At the ωB97M-V//r2SCAN+rVV10 level, the reaction Ru(cymene)(chd·H)* + H2 → Ru(chd·H)(H2)* + cymene (with the co-reactant's H-H bond parted) on non-crystalline HfO$_{2}$ (OH coverage 6.7 nm⁻²) carrying the adduct of O-H* + Ru(cymene)(chd) → O-Ru(cymene)(chd·H)* (A = 1.19 nm² per cell) (remark: not checked against measurements; a lower path may exist; a structure isn't fully relaxed; crowded by its periodic images; one patch of a glass that a learned potential made; the saddle may be that of another motion) shows an activation barrier relative to the adsorbed state of 1.45 eV and a saddle-point energy relative to the isolated reactants of 1.29 eV. At the r2SCAN+rVV10 level, an inhibitor layer of (dimethylamino)dimethyl(3,3,3-trifluoropropyl)silane (bound by SiMe2(C2H4CF3)(NMe2) → SiC7H15NF3* + ½ H2) on pristine TiN(100) (1.78 nm² supercell, coverage of 0.6 molecules/nm²) (remark: this layer may not form) shows a work function φ of 2.73 eV. At the optB88-vdW//r2SCAN+rVV10 level, the reaction C3H9Si* + H2O → C3H10OSi + H* at a full inhibitor layer of (dimethylamino)trimethylsilane (bound by SiMe3(NMe2) + H* → SiC3H9* + C2H7N; 2.5 per nm²) on non-crystalline RuO$_{2}$ skin on Ru(0001) carrying 3.8 OH groups per nm² (native oxide of ruthenium, modelled) (A = 1.57 nm² per cell) (remark: r2SCAN+rVV10 missed its lab check on layers' densities and losses; its electronic state is in doubt; one patch of a glass that a learned potential made) shows a ΔE$_{rxn}$ (separated reactants → adsorbed products) of -0.13 eV, a net reaction energy with reactants and products at infinite separation of 0.78 eV and a reaction energy for desorption of the gaseous product of 0.92 eV. According to optB88-vdW//r2SCAN+rVV10, WF6 adsorbed on a full inhibitor layer of aniline (bound by aniline → C6H6N* + ½ H2; 2.7 per nm²), less one molecule per cell, on clean W(110) (A = 1.48 nm² per cell) (remark: not checked against measurements) has an energy of molecular adsorption, with negative values meaning bound of -3.04 eV. According to transition-state theory on optB88-vdW//r2SCAN+rVV10, the reaction O-H* + Si(nPr)(OMe)3 → O-Si(nPr)(OMe)2* + MeOH (Si(nPr)(OMe)3 = trimethoxy(propyl)silane) on β-Si$_{3}$N$_{4}$(0001) with 6.0 OH/nm² and 6.0 NH/nm² (surface cell area 1.50 nm², p = 10 Pa) (remark: r2SCAN+rVV10 missed its lab check on sticking probabilities; a lower path may exist; the slab has a lower form) has a log10 of the site-normalized net reaction rate in s⁻¹ at 150 °C, with competing channels neglected of -4.0, a log10 of the site-normalized net reaction rate in s⁻¹ at 250 °C, with competing channels neglected of -3.9, a log10 of the site-normalized net reaction rate in s⁻¹ at 350 °C, with competing channels neglected of -3.9 and a log10 of the site-normalized net reaction rate in s⁻¹ at 450 °C, with competing channels neglected of -3.9. At the r2SCAN+rVV10 level, the reaction MoF6 → MoF4* + F* + F* at a full inhibitor layer of pyridine (bound by pyridine → C5H4N* + ½ H2; 4.6 per nm²), less one molecule per cell, on clean Mo(110) (A = 1.54 nm² per cell) (remark: an unconfirmed saddle; the inhibitors move aside, over an unknown barrier) shows a Bader atomic charge of the F atom taking part in the reaction, at the transition state of -0.76 e. At the transition-state theory on r2SCAN+rVV10 level, the reaction SiH(NMe2)3 → Si(NMe2)3* + H* (SiH(NMe2)3 = tris(dimethylamino)silane) at a full inhibitor layer of butanethiol (bound by BuSH → C4H9S* + ½ H2; 6.1 per nm²) on bare Cu(111) (1.48 nm² cell, gas at 10 Pa) (remark: not checked against measurements; a structure isn't fully relaxed; a surface atom is drawn up, over an unknown barrier; from a constrained structure, not a true saddle; its electronic state is in doubt; the final products' energy is unknown; with estimated vibrations) shows a log10 of the site-normalized net reaction rate in s⁻¹ at 150 °C, with competing channels neglected of -46.0, a log10 of the site-normalized net reaction rate in s⁻¹ at 250 °C, with competing channels neglected of -37.7 and a log10 of the site-normalized net reaction rate in s⁻¹ at 350 °C, with competing channels neglected of -32.0. According to transition-state theory on optB88-vdW//r2SCAN+rVV10, the reaction Hf(MeCp)2Me(OMe) → Hf(MeCp)2(OMe)* + Me* (Hf(MeCp)2Me(OMe) = methoxo(methyl)bis(methylcyclopentadienyl)hafnium) on Ru(0001) + (2×2)-O_hcp at θ = 1/4 (surface cell area 1.01 nm², p = 10 Pa) (remark: r2SCAN+rVV10 missed its lab check on sticking probabilities; a lower path may exist; crowded by its periodic images) has an Arrhenius activation energy of the reaction from the adsorbed state at 250 °C of 0.14 eV, a log10 of the forward rate constant from the adsorbed state (s⁻¹) at 250 °C of 12.1, a decadic logarithm of the reverse reaction rate constant, k in s⁻¹, at 250 °C of 0.1 and a log10 of the forward turnover frequency in s⁻¹ at 250 °C, neglecting the reverse reaction of 4.1. At the transition-state theory on ωB97M-V//r2SCAN+rVV10 level, the reaction [C6H6N]* + HfCl4 → Cl* + [C6H6N]HfCl3 at a full inhibitor layer of aniline (bound by aniline + OH* → C6H6N* + H2O; 3.3 per nm²) on (0001) facet of hexagonal La$_{2}$O$_{3}$ bearing 10.0 hydroxyl (OH) groups per square nanometer (surface cell area 1.20 nm², p = 10 Pa) (remark: not checked against measurements; in the adsorbed product the ligand only bridges to the surface; other bonds change too; the slab has a lower form; the surface has many forms, and lower ones may exist; with estimated vibrations) shows an E$_{a}$,des of the gaseous product at 250 °C (Arrhenius) of 1.48 eV and a common logarithm of k$_{des}$ in s⁻¹ for the volatile product at 250 °C of 6.5. According to transition-state theory on HSE06-D3(BJ)//r2SCAN+rVV10, the reaction O-H* + MoCl5 → O-MoCl4* + HCl on Si0.5Ge0.5(100), with OH on each dimer's Si and H on its Ge, on alternate sides of the row (1.22 nm² cell, gas at 10 Pa) (remark: r2SCAN+rVV10 missed its lab check on sticking probabilities; its electronic state is in doubt; one random arrangement of the alloy) has an Arrhenius activation energy of the reaction from the adsorbed state at 250 °C of 0.53 eV and a log10 of the forward rate constant from the adsorbed state (s⁻¹) at 250 °C of 7.2. According to rev-vdW-DF2//r2SCAN+rVV10, the reaction Ru(C5H5)(CO)2* + H2 → RuH(CO)2* + CpH on amorphous WO3 with 4.1 OH per nm² (a model of tungsten's native oxide), carrying the product of O-H* + RuCpEt(CO)2 → O-Ru(C5H5)(CO)2* + C2H6 (A = 1.46 nm² per cell) (remark: not checked against measurements; one patch of a glass that a learned potential made; the precursor's own reaction is doubtful) has a net reaction energy with reactants and products at infinite separation of 1.10 eV. According to ωB97M-V//r2SCAN+rVV10, the reaction [C8H17O3P]H* + Ru(EtCp)2 → [C8H17O3P]Ru(EtCp)* + EtCpH (Ru(EtCp)2 = bis(ethylcyclopentadienyl)ruthenium) at a full inhibitor layer of octylphosphonic acid (bound by OctPO3H2 + OH* → PC8H18O3* + H2O; 4.1 per nm²), less one molecule per cell, on a-SiO$_{2}$ with an OH site density of 4.1 sites/nm² (A = 1.45 nm² per cell) (remark: not checked against measurements; one patch of a glass that a learned potential made; the reference layer relaxed to a lower form; the slab has a lower form) has a ΔE$_{rxn}$ (separated reactants → adsorbed products) of 1.51 eV. At the r2SCAN+rVV10 level, the reaction Ru(tmm)(CO)3 → Ru(tmm)(CO)2* + CO (Ru(tmm)(CO)3 = tricarbonyl(trimethylenemethane)ruthenium) at a full inhibitor layer of butylphosphonic acid (bound by BuPO3H2 + OH* → PC4H10O3* + H2O; 3.4 per nm²), less one molecule per cell, on amorphous MoO$_{3}$ with 4.1 OH/nm² (model of the native oxide on Mo) (A = 1.46 nm² per cell) (remark: not checked against measurements; a structure isn't fully relaxed; from a constrained structure, not a true saddle; one patch of a glass that a learned potential made; the reference layer relaxed to a lower form) shows a saddle-point energy relative to the isolated reactants of 1.72 eV, an activation barrier relative to the adsorbed state of 2.33 eV and a transition-state energy difference between the inhibited and uninhibited surfaces (inhibited − uninhibited, each at its best site) of 0.93 eV. At the optB88-vdW//r2SCAN+rVV10 level, tetrakis(dimethylamido)hafnium adsorbed on a full inhibitor layer of acetylacetone (enol) (bound by Hacac + OH* → C5H7O2* + H2O; 3.0 per nm²), less one molecule per cell, on hydroxylated monoclinic ZrO$_{2}$(-111) with 4.5 bridging OH nm⁻² (A = 1.33 nm² per cell) (remark: not checked against measurements; the reference layer relaxed to a lower form) shows an energy of molecular adsorption, with negative values meaning bound of -1.28 eV. At the transition-state theory on rev-vdW-DF2//r2SCAN+rVV10 level, the reaction Hf(OtBu)4 → Hf(OtBu)3* + OtBu* (Hf(OtBu)4 = tetrakis(tert-butoxo)hafnium) on bare NiAl(110) (0.92 nm² cell, gas at 10 Pa) (remark: this method missed its lab check on sticking probabilities; crowded by its periodic images; the saddle may be that of another motion; with estimated vibrations) shows a log10 of the forward rate constant from the adsorbed state (s⁻¹) at 250 °C of 1.2. At the transition-state theory on r2SCAN+rVV10 level, the reaction Hacac → C5H8O2* (in which its C bonds to the surface's N; Hacac = acetylacetone (enol)) on bare cubic TaN(100), distorted (1.54 nm² cell, gas at 10 Pa) (remark: this method missed its lab check on sticking probabilities; a structure isn't fully relaxed; the ideal slab's distortion is peculiar to this cell; the product can fall back, so it assumes a further step that takes 1 s; with estimated vibrations) shows a log10 of the site-normalized net reaction rate in s⁻¹ at 150 °C, with competing channels neglected of -13.0, a log10 of the site-normalized net reaction rate in s⁻¹ at 250 °C, with competing channels neglected of -10.6, a log10 of the site-normalized net reaction rate in s⁻¹ at 350 °C, with competing channels neglected of -8.9 and a log10 of the site-normalized net reaction rate in s⁻¹ at 450 °C, with competing channels neglected of -7.7. According to transition-state theory on r2SCAN+rVV10, the reaction Si-H* + MoOCl4 → Si-(MoOCl4·H)* on NH$_{2}$/H-terminated Si(100)-(2×1) (one of each per dimer, all NH$_{2}$ on the same side of the dimer row) (surface cell area 1.18 nm², p = 10 Pa) (remark: this method missed its lab check on sticking probabilities; an electron probably moves on adsorption; with estimated vibrations) has a log10 of the first-order pre-exponential factor for reaction of the adsorbed species in s⁻¹ at 250 °C of 11.7 and a log10 of the forward rate constant from the adsorbed state (s⁻¹) at 250 °C of 2.0. According to optB88-vdW//r2SCAN+rVV10, the reaction RuCp2 → C10H9Ru* + H* (by C-H scission; RuCp2 = bis(cyclopentadienyl)ruthenium) on bare Co(0001) (0.84 nm² cell) (remark: not checked against measurements) has a reaction energy from the separated reactants to the adsorbed products, with the surface annealed of -1.11 eV. According to optB88-vdW//r2SCAN+rVV10, the reaction Hf(NMe2)4 → C8H23HfN4* + H* (by C-H scission; Hf(NMe2)4 = tetrakis(dimethylamido)hafnium) at a full inhibitor layer of aniline (bound by aniline → C6H6N* + H*; 2.7 per nm²), less one molecule per cell, on bare NiSi(010), in the setting Pnma, whose b is the shortest axis (1.13 nm² cell) (remark: not checked against measurements; the slab has a lower form) has a ΔE$_{rxn}$ (separated reactants → adsorbed products) of -0.35 eV. At the transition-state theory on optB88-vdW//r2SCAN+rVV10 level, the reaction RuO4 → RuO3* + O* (with further changes of bonds) on clean CoSi$_{2}$(111) whose top three atomic planes are Si, Co and Si, in that order (surface cell area 1.10 nm², p = 10 Pa) (remark: r2SCAN+rVV10 missed its lab check on sticking probabilities; a higher saddle may lie on the way; a structure isn't fully relaxed; other bonds change too) shows a decadic logarithm of the reverse reaction rate constant, k in s⁻¹, at 250 °C of 2.4 and a log10 γ (γ = reaction probability per collision) at 250 °C of 0.0. At the r2SCAN+rVV10 level, the reaction butanal → butanal* (bound by its C and its O, with one of the surface's OH pulled off it and onto the C in the product's settled form) on a-Al$_{2}$O$_{3}$ with an OH site density of 7.2 sites/nm² (A = 1.11 nm² per cell) (remark: one patch of a glass that a learned potential made; the slab has a lower form) shows a Bader atomic charge of the Al atom taking part in the reaction, at the transition state of 2.59 e and a Bader atomic charge of the C atom taking part in the reaction, at the transition state of 1.07 e. At the rev-vdW-DF2//r2SCAN+rVV10 level, the reaction C4H9S* → C4H8 + SH* at a full inhibitor layer of butanethiol (bound by BuSH + OH* → C4H9S* + H2O; 5.5 per nm²) on hydroxylated wurtzite ZnO(0001) (5.6 bridging OH/nm²) (A = 1.44 nm² per cell) (remark: r2SCAN+rVV10 missed its lab check on layers' densities and losses; the polar slab has an unscreened field) shows an activation energy (E$_{act}$) of 2.72 eV, an energy change of reaction, with the products still adsorbed of 0.91 eV, a reaction energy to the separated products of 1.30 eV and a reaction energy for desorption of the gaseous product of 0.39 eV. According to rev-vdW-DF2//r2SCAN+rVV10, the reaction [C4H9S]* + MoO2Cl2 → Cl* + [C4H9S]MoO2Cl at a full inhibitor layer of butanethiol (bound by BuSH → C4H9S* + ½ H2; 7.0 per nm²), less one molecule per cell, on clean Rh(111) (A = 0.99 nm² per cell) (remark: not checked against measurements; from a constrained structure, not a true saddle; its electronic state is in doubt; r2SCAN+rVV10's magnetism here may be an artefact; the reference layer relaxed to a lower form; the top may be a constrained point on the way into the layer) has a saddle-point energy relative to the isolated reactants of 1.25 eV. According to transition-state theory on HSE06-D3(BJ)//r2SCAN+rVV10, the reaction O-H* + Ru(tmm)(CO)3 → O-Ru(CO)3(tmm·H)* (Ru(tmm)(CO)3 = tricarbonyl(trimethylenemethane)ruthenium) at a full inhibitor layer of (dimethylamino)trimethylsilane (bound by SiMe3(NMe2) + H* → SiC3H9* + C2H7N; 2.3 per nm²) on hydroxylated rutile SnO$_{2}$(110), with 4.7 terminal OH and 4.7 bridging OH per nm² (surface cell area 1.29 nm², p = 10 Pa) (remark: not checked against measurements; from a constrained structure, not a true saddle; other bonds change too; sensitive to the slab's thickness; the final products' energy is unknown; with estimated vibrations) has a log10 of the site-normalized net reaction rate in s⁻¹ at 150 °C, with competing channels neglected of -38.0, a log10 of the site-normalized net reaction rate in s⁻¹ at 250 °C, with competing channels neglected of -30.9 and a log10 of the site-normalized net reaction rate in s⁻¹ at 350 °C, with competing channels neglected of -26.0. At the RPBE//r2SCAN+rVV10 level, the reaction C4H9S* + H2 → BuSH + H* at a full inhibitor layer of butanethiol (bound by BuSH → C4H9S* + H*; 5.1 per nm²) on clean C54-TiSi$_{2}$(001) (A = 1.57 nm² per cell) (remark: r2SCAN+rVV10 missed its lab check on layers' densities and losses; a higher saddle may lie on the way; the slab has a lower form) shows an activation barrier relative to the adsorbed state of 0.96 eV and a saddle-point energy relative to the isolated reactants of 0.97 eV.